DFT results

Crystal & Case & Theory & Remark & Initial-state Ga 1s core-level binding energy shift relative to the Ga average in the defect-free film [eV] & Initial-state contribution to the Ga 1s binding energy shift, referenced to the same atom with no defect present [eV] \\
\hline
amorphous InGaZnO4 of low density (4.75 g/cm³) & Ga atom (bonded to 4 O; 3.59 Å from the defect) at interstitial H (charge -1; as a hydroxyl; nearest metals Zn at 2.5 Å, In at 2.8 Å, Ga at 2.9 Å, In at 2.9 Å and Ga at 3.5 Å) & r2SCAN & not checked against measurements; a learned potential made the glass; it may ionize in a larger cell; metals trap two of the electrons, and in HSE06 such forms are almost never as stable as charge +1; includes a lasting rearrangement of the glass; without the cell's charged background, about 0.2 eV higher per unit of positive charge; with the core hole its sign may differ & 0.09 & 0.09 \\